First-principles data

MoO₂(NH₃)* decomposition to MoO₂(NH₂)* + H* over Mo/N-terminated β-Mo₂N(001) by RPBE//rev-vdW-DF2 (remark: this method puts whole depositions too far uphill) → reaction energy (each species adsorbed separately) -0.11 eV
cyclo[CH(O)CH₂CH₂CHCHCH₂CH₂CH]_ad + O_ad → cyclo[CCH₂CH₂CH(O)CHCH₂CH₂CH]_ad + OH_ad on the (0001) surface of Ru by optB88-vdW//rev-vdW-DF2 (remark: not checked against measurements) → reaction energy (each species adsorbed separately) 0.29 eV
SiC* → C* + Si* on the Al-terminated (110) surface of Al₃Ta by optB88-vdW//rev-vdW-DF2 (remark: not checked against measurements) → reaction energy (each species adsorbed separately) 1.32 eV
SiC (4H polytype, (0001) surface, one OH bound to each top Si), reaction Mo(CO)6 → Mo(CO)5* + CO, A = 0.98 nm² per cell by r2SCAN+rVV10 (remark: not checked against measurements; on the hexagonally stacked one of this polytype's two terraces) → reaction energy (from the separated reactants to the adsorbed products) 0.51 eV, reaction energy (from the separated reactants to the separated products) 0.68 eV, desorption energy of the gaseous product 0.17 eV
clean (111) surface of copper, reaction CH3O3S* → CH3O2S* + O* at a full inhibitor layer of methanesulfonic acid (bound by MeSO3H → CH3SO3* + ½ H2; 5.4 per nm²), A = 1.48 nm² per cell by RPBE//r2SCAN+rVV10 (remark: r2SCAN+rVV10 missed its lab check on layers' densities and losses; other bonds change too; the initial surface has a lower form; the products may lie far above their lowest places) → reaction energy (to the adsorbed products) 1.17 eV
amorphous TiO₂ with 4.1 OH/nm², reaction O-H* + MoO2Cl2 → O-MoO2Cl* + HCl at a full inhibitor layer of 3-hexyne (bound by hexyne + H* → C6H11*; 2.7 per nm²), A = 1.46 nm² per cell by rev-vdW-DF2//r2SCAN+rVV10 (remark: not checked against measurements; one patch of a glass that a learned potential made; the separated products may be too high) → reaction energy (from the separated reactants to the separated products) 0.10 eV
CH₂C(CH)N* → CHC(CH)N* + H* on the Si-terminated CoSi₂(111) surface by rev-vdW-DF2 (remark: not checked against measurements) → reaction energy (each species adsorbed separately) 0.56 eV
amorphous Al2O3 with 7.2 OH per nm², reaction O-H* + Mo(NtBu)2(NMe2)2 → O-Mo(NtBu)2(NMe2)* + HNMe2 (Mo(NtBu)2(NMe2)2 = bis(tert-butylimido)bis(dimethylamido)molybdenum) at a full inhibitor layer of ethanol (bound by EtOH + OH* → C2H5O* + H2O; 5.4 per nm²), 1.11 nm² cell by HSE06-D3(BJ)//r2SCAN+rVV10 (remark: not checked against measurements; a surface atom is drawn up, over an unknown barrier; one patch of a glass that a learned potential made; the slab has a lower form) → reaction energy (from the separated reactants to the adsorbed products) 1.27 eV
reaction cyclo[CH₂CH₂CH₂CH₂CH₂]* → cyclo[CH₂CH₂CH₂CH₂CH]* + H* on Al-terminated RuAl(100) by r2SCAN+rVV10//rev-vdW-DF2 (remark: not checked against measurements) → reaction energy (each species adsorbed separately) 0.25 eV
(100) silicon with a 2×1 dimer reconstruction and every dimer atom singly H-terminated, etch step (*O)2(*SiH)SiH + H2O2(g) → (*O)(*SiH)SiH(OH) + *OOH (H2O2 breaking the Si-O back bond; O inserted in two of its back bonds), simulation cell of 1.18 nm² by rev-vdW-DF2//r2SCAN+rVV10 (remark: not checked against measurements) → reaction energy (from the separated reactants to the product) -0.42 eV
decomposition of adsorbed CNH₂ to adsorbed NH₂ and adsorbed atomic carbon on N/Ti-terminated TiN(100) by rev-vdW-DF2 (remark: not checked against measurements) → reaction energy (each species adsorbed separately) 0.13 eV
OH* → H* + O* on Si-terminated Mo₃Si(110) by rev-vdW-DF2 (remark: not checked against measurements) → reaction energy (each species adsorbed separately) 0.04 eV
Langmuir–Hinshelwood step CH₃CH₂OH* + F* → CH₃CH₂O* + HF* on the (110) surface of Mo precovered with 10.7 F per nm², in-plane cell area 1.12 nm² by r2SCAN+rVV10//rev-vdW-DF2 (remark: not checked against measurements; the layer rearranges into a higher form than its reference, and a lower one may exist; an adsorbed state may be short-lived; the layer has a lower arrangement that the search missed) → reaction energy (each species adsorbed separately) 0.00 eV
the reaction Mo((CH3)3CN)2* → Mo((CH3)3CN)* + (CH3)3CN* on Si-terminated tetragonal MoSi2(112) by optB88-vdW//rev-vdW-DF2 (remark: this method puts whole depositions too far uphill) → reaction energy (each species adsorbed separately) -0.14 eV
amorphous HfO2 with 6.7 OH per nm², reaction O-H* + Hf(NMe2)4 → O-Hf(NMe2)3* + HNMe2 (Hf(NMe2)4 = tetrakis(dimethylamido)hafnium) at a full inhibitor layer of hexamethyldisilazane (bound by SiMe3(NHSiMe3) + H* → SiC3H9* + SiC3H11N; 2.5 per nm²), 1.19 nm² cell by ωB97M-V//r2SCAN+rVV10 (remark: not checked against measurements; a surface atom is drawn up, over an unknown barrier; one patch of a glass that a learned potential made) → reaction energy (from the separated reactants to the adsorbed products) -0.76 eV, reaction energy (from the separated reactants to the separated products) -0.16 eV
methyl-functionalized amorphous SiO₂ (model of SiOCH) with 2.8 Si-CH₃/nm² and 1.4 OH/nm², reaction O-H* + HfCp(NMe2)3 → O-Hf(NMe2)3* + CpH (HfCp(NMe2)3 = (cyclopentadienyl)tris(dimethylamido)hafnium), A = 1.45 nm² per cell by r2SCAN+rVV10 (remark: not checked against measurements; one patch of a glass that a learned potential made; the slab may have a lower form) → reaction energy (from the separated reactants to the separated products) -0.69 eV
Rh(211): cyclo[CCH₂CH₂CHCHCH₂CHCH]* → cyclo[CCCH₂CH₂CHCHCH₂CH]* + H* by rev-vdW-DF2 (remark: not checked against measurements) → reaction energy (each species adsorbed separately) -0.18 eV
the reaction Si2* → 2 Si* on Ni-terminated δ-Ni2Si(100) (axes b < a < c) by rev-vdW-DF2 (remark: not checked against measurements; the surface itself rearranges) → reaction energy (each species adsorbed separately) 0.12 eV
hydrogen transfer from adsorbed CHNH₂ to the Si-terminated TiSi(210) surface (b < c < a setting) to form adsorbed CNH₂ by rev-vdW-DF2 (remark: not checked against measurements) → reaction energy (each species adsorbed separately) 0.39 eV
surface reaction CH₄_ads → CH₃_ads + H_ads on NiAl(110), Al/Ni termination by r2SCAN+rVV10//rev-vdW-DF2 (remark: not checked against measurements) → reaction energy (each species adsorbed separately) 0.33 eV
W(110) whose terrace holds 0.9 Cl atoms per nm², etch step *WO2 + *Cl → WO2Cl(g) (the W is an adatom, and takes Cl from the terrace), surface area of 1.13 nm² per cell by RPBE//r2SCAN+rVV10 (remark: not checked against measurements) → reaction energy (to the adsorbed products, before desorption) 0.75 eV, reaction energy (to the adsorbed product in its lowest form found) 0.38 eV
Si0.5Ge0.5(100)-(2×1), with one H on each dimer atom, reaction SiH3Me → SiH2Me* + H* (opening one of the surface's Si-Ge bonds; SiH3Me = methylsilane), 1.22 nm² cell by HSE06-D3(BJ)//r2SCAN+rVV10 (remark: not checked against measurements; one random arrangement of the alloy) → reaction energy (from the separated reactants to the adsorbed products) -0.42 eV
amorphous Si₃N₄ with 4.3×10¹⁴ cm⁻² NH₂ and 4.3×10¹⁴ cm⁻² NH, reaction N-H* + HfCl4 → N-HfCl3* + HCl at a full inhibitor layer of butylamine (bound by BuNH2 → C4H11N*; 1.7 per nm²), A = 1.16 nm² per cell by rev-vdW-DF2//r2SCAN+rVV10 (remark: not checked against measurements; its edge-sharing tetrahedra may be unusually reactive; one patch of a glass that a learned potential made; the slab has a lower form) → reaction energy (from the separated reactants to the separated products) -1.01 eV
the reaction SiBr2Cl2* → SiBrCl2* + Br* on Si-terminated C54-TiSi2(111) by r2SCAN+rVV10//rev-vdW-DF2 (remark: not checked against measurements) → reaction energy (each species adsorbed separately) -0.84 eV